First-principles data

At the HSEsol level, a 4H-germanium(0001) slab (H-terminated 20.0 Å slab) shows an ionization potential (IP) of 4.63 eV.

According to GGA-PBEsol, a BiFeGaMn(100) slab in Pmn2₁ (slab thickness = 4.1 Å) has a net magnetic moment μ of 1.40 μ_B/atom.

According to DFT-LDA, a GeSi(112̄0) slab in P3m1 (H-terminated 7.9 Å slab) has an EA of 3.57 eV.

According to GGA-PBEsol, the (100) surface of Y2AlSi2 in Immm (8.2 Å film) has a WF of 3.39 eV.